Q: What does PBEsol give for MgHgZnSSe2 (Cc)?
A: The polycrystalline shear wave velocity is 1.863 km/s and the θD from elastic constants is 215.1 K.

Q: What does r2SCAN give for alpha-Bi2O3 (P2_1/c) (biaxially strained by +0.8% in the (001) plane)?
A: The distance from Bi to its farthest first-shell neighbor is 2.829 Å and the strain along the (001) plane normal is -0.393 %.